r2SCAN predicts that Tl2NiBr4 (P4/mmm) (remark: doubtful) has a mh* (harmonic average over directions) of 6.653 m_0.
SOGGA gives monoclinic ordered Cd0.25Zn0.75S0.5Se0.5 (Cm, #8) a mh* (harmonic average over directions) of 0.263 m_0.
WC gives monoclinic ordered Al0.4Ga0.6P0.4As0.6 (Cm, #8) a mh* (harmonic average over directions) of 0.319 m_0.
r2SCAN predicts that BeCdHgS3 (P3m1) has a mh* (harmonic average over directions) of 0.412 m_0.
SCAN+rVV10 gives NaZn2AlSeS3 (Cm) (remark: doubtful) a mh* (harmonic average over directions) of 1.012 m_0.
SCAN gives rhombohedral PtS2 (R-3m, #166) a mh* (harmonic average over directions) of 1.029 m_0.
r2SCAN predicts that orthorhombic Pb4SnSe2Te3 (Imm2, #44) (remark: doubtful) has a mh* (harmonic average over directions) of 0.109 m_0.
PBEsol gives monoclinic CsKLaBiSe4 (P2/m, #10) (remark: doubtful) a mh* (harmonic average over directions) of 0.737 m_0.
WC gives MgHgTe2 (Pmn21) a mh* (harmonic average over directions) of 0.445 m_0.
rev-vdW-DF2 gives BaSrBi4O8 (Cm) (remark: doubtful) a mh* (harmonic average over directions) of 2.386 m_0.
LDA gives trigonal Ba3SeTe2 (P-3m1, #164) a mh* (harmonic average over directions) of 0.401 m_0.
r²SCAN+rVV10 gives monoclinic Sc2BiSbTe6 (Pm, #6) a mh* (harmonic average over directions) of 0.591 m_0.